DFT results

PW91 predicts that a nanosheet of InTeI has an electron affinity of 4.2 eV. PBE predicts that the (010) surface of CsRbAu2Se2 (Amm2) (14.3 Å film) has an electron affinity of 2.5 eV. PBE predicts that a film, in (110) orientation, of aluminum arsenide (AlAs) (~14 Å thick) has an electron affinity of 4.4 eV. rev-vdW-DF2 predicts that the Cd$_{3}$S$_{2}$Se(11$\bar{2}$0) surface (#156) (4.3 Å thick film) has an electron affinity of 4.2 eV.